* Gd2Fe12P7 in Pm, #6: DFT (r2SCAN) Bader volume averaged over Gd sites 15.2 Å³, Bader volume averaged over Fe sites 10.8 Å³, Bader volume averaged over P sites 16.0 Å³
* C7H11N3O2S in P-1, #2: r2SCAN+rVV10 average C Bader charge 0.48 e, average H Bader charge 0.17 e, average O Bader charge -1.21 e, average N Bader charge -0.98 e, average S Bader charge 0.13 e
* Li2Mn3GaO8 in C2/m, #12: r2SCAN+U n-type DOS effective mass 1.8 m_0, CB effective density of states at room temperature 6.3e+19 cm⁻³, energy distance to the next-lowest conduction band with the same spin orientation 0.11 eV, hole effective mass mh* 2.5 m_0, m*_DOS,h 4.1 m_0, hole effective density of states (Nv) at room temperature 2.1e+20 cm⁻³
* YScSb2 in R-3m, #166: r2SCAN+rVV10 electronic DOS at the Fermi energy 0.13 per eV per atom
* K5Hg3F12 in P-62m, #189: DFT (r2SCAN) total magnetic moment per atom 0.1 μ_B/atom
* C12H8Ag2N8O6 in C2/c, #15: r2SCAN+rVV10 shifted to the HSE06 gap refractive index n (λ → ∞) 1.96, high-frequency dielectric constant ε∞ 3.83, refractive index at a wavelength of 589 nm 2.10, birefringence Δn at long wavelengths 0.536, birefringence (λ = 589 nm) 0.639, energy at which direct absorption first reaches 1 per micrometre 2.45 eV
* La2Ni3InGe4 in P-4m2, #115: DFT (r2SCAN) distance between the nearest nickel and germanium atoms 2.38 Å, distance between the nearest indium and germanium atoms 2.66 Å, distance between the nearest lanthanum and germanium atoms 3.19 Å
* LiCa2Br5 in Cmcm, #63: r2SCAN+rVV10 distance between the nearest lithium and bromine atoms 2.56 Å, distance between the nearest calcium and bromine atoms 2.81 Å
* SrPd2Ag4 in I4/mmm, #139: DFT (r2SCAN) stiffness coefficient c11 120 GPa, stiffness coefficient c12 95.8 GPa, stiffness coefficient c13 59.7 GPa, stiffness coefficient c33 163 GPa, stiffness coefficient c44 25.6 GPa, stiffness coefficient c66 46.8 GPa
* KSn3Br7 in C2/m, #12: r2SCAN+rVV10 shifted to the HSE06 gap computed E_onset − Eg 0.26 eV, energy at which direct absorption first reaches 10 per micrometre 3.03 eV, coefficient of direct absorption for 589 nm light 0.00 per μm, maximum theoretical PV efficiency for a 0.5-micrometer-thick absorber (direct absorption only) 7.0 %
* Mn3RuN in Pmmm, #47: r2SCAN + spin-orbit coupling magnetocrystalline anisotropy coefficient 3.83 MJ/m³, magnetic anisotropy ΔE 0.47 meV per magnetic atom
* Rb2BaGeBr6 in P21/c, #14: r2SCAN+rVV10 E_above_hull 66 meV per atom, E_coh per atom 3.38 eV/atom, calculated density 3.91 g/cm³
* NaBa2CeS4 in P2/m, #10: r2SCAN+rVV10 E_above_hull 59 meV per atom, E_coh per atom 4.98 eV/atom, calculated density 4.14 g/cm³
* CaV2Ru3 in P4/mmm, #123: DFT (r2SCAN) average Ca Bader charge 1.19 e, average V Bader charge 1.16 e, average Ru Bader charge -1.17 e
* Hf4In5Al2 in P2/m, #10: DFT (r2SCAN) per-atom electron population of the occupied Hf(5d) states 3.2, occupied Hf 5d band centre relative to EF -2.25 eV, per-atom electron population of the occupied In(5s) states 1.0, occupied In 5s band centre relative to EF -6.36 eV, per-atom electron population of the occupied In(5p) states 2.2, occupied In 5p band centre relative to EF -3.45 eV
* Zr5Ru4Rh in P4/mmm, #123: DFT (r2SCAN) stiffness coefficient c11 329 GPa, stiffness coefficient c12 120 GPa, stiffness coefficient c13 121 GPa, stiffness coefficient c33 325 GPa, stiffness coefficient c44 63.6 GPa, stiffness coefficient c66 64.0 GPa
* PrSmO2Cl2 in P4mm, #99: DFT (r2SCAN) n-type DOS effective mass 0.53 m_0, CB effective density of states at room temperature 9.7e+18 cm⁻³, energy of the next conduction band above the lowest one 0.43 eV, hole effective mass mh* 2.4 m_0, m*_DOS,h 12 m_0, hole effective density of states (Nv) at room temperature 1e+21 cm⁻³
* Ca2MgNi2 in Immm, #71: DFT (r2SCAN) V/N 21 Å3/atom
* Na2PdTe2 in Cmc21: r2SCAN+rVV10 energy separation between the two highest valence bands 0.02 eV
* SrAu4Ga2Sn in R-3m: DFT (r2SCAN) per-atom electron population of the occupied Au(5d) states 9.6, occupied Au 5d band centre relative to EF -4.91 eV, per-atom electron population of the occupied Ga(4s) states 1.5, occupied Ga 4s band centre relative to EF -6.42 eV, per-atom electron population of the occupied Ga(4p) states 2.3, occupied Ga 4p band centre relative to EF -3.68 eV
* C5H6AgClN4O6 in P-1, #2: r2SCAN+rVV10 average Ag Bader charge 0.64 e, average C Bader charge 0.91 e, average O Bader charge -1.11 e, average N Bader charge -1.07 e, average H Bader charge 0.41 e, average Cl Bader charge 3.30 e
* Hf2Fe5AlB2 in P4/mbm, #127: DFT (r2SCAN) total magnetic moment per atom 0.5 μ_B/atom
* BaCaAg2In2 in P-3m1, #164: DFT (r2SCAN) (remark: metallic, and in good metals electrons carry most of the heat) bulk-to-shear modulus ratio 3.16, P-wave velocity VP 3.06 km/s, shear wave velocity 1.44 km/s, mean sound velocity vm 1.62 km/s, Debye temperature θD 158 K, theoretical minimum κL 0.35 W/(m K)
* GdFe2Si2 in I4/mmm, #139: DFT (r2SCAN) average interband dielectric loss factor ε″ over the 800–2500 nm band 25
* CsZnTiOF5 in Imma, #74: DFT (r2SCAN) electric field gradient Vzz at Cs 2.44 ×10²¹ V/m², η of the EFG at Cs 0.04, modulus of the cesium nuclear quadrupole coupling e²Qq/h 0.203 MHz, highest Cs NQR frequency 0.043 MHz, electric field gradient Vzz at Zn -3.78 ×10²¹ V/m², η of the EFG at Zn 0.46
* Ga3Te3I in Pnma, #62: r2SCAN+rVV10 bulk-to-shear modulus ratio 1.59, P-wave velocity VP 2.53 km/s, shear wave velocity 1.48 km/s, mean sound velocity vm 1.64 km/s, Debye temperature θD 154 K, theoretical minimum κL 0.30 W/(m K)
* Pt4Cu3Si in I4/mmm: DFT (r2SCAN) volume-normalized absorption cross section of a small nanosphere in water (400–700 nm) 16 μm²/μm³, volume-normalized absorption cross section of a small nanosphere in water (700–1350 nm) 5.2 μm²/μm³
* KNbB2O6 in Pmn21: DFT (r2SCAN) average K Bader charge 0.91 e, average Nb Bader charge 2.93 e, average B Bader charge 2.43 e, average O Bader charge -1.45 e
* BaYCuTe3 in P21/m, #11: r2SCAN+rVV10 stiffness coefficient c46 0.3 GPa
* Tl3BiPu2Se6 in C2/m: r2SCAN+rVV10 E_above_hull 2 meV per atom, E_coh per atom 3.86 eV/atom, calculated density 8.28 g/cm³, formation energy E_f calculated with spin–orbit coupling (SOC) -1.021 eV/atom
* Sr8PtAg2 in C2/m, #12: DFT (r2SCAN) electronic DOS at the Fermi energy 0.74 per eV per atom
* Mg2Ni9P3 in C2/c, #15: DFT (r2SCAN) intraband plasma frequency 2.36 eV, rms electron group velocity at EF 2.09 ×10⁵ m/s, figure of merit ρ0λ 20.3 ×10⁻¹⁶ Ω m², ωp,min 1.89 eV, max. plasma freq. 2.73 eV, ρ0λ along the best axis 16.2 ×10⁻¹⁶ Ω m²